Calculated properties

Ir(Zn) in B4 ZnO (charge +1, spin 1, about Cs symmetry) was studied in r2SCAN on HSE06 geometries, where its net spin on all the Ir atoms equals 1.35 electrons, its net spin on all the O atoms equals 0.56 electrons and its net spin on all the Zn atoms equals 0.08 electrons.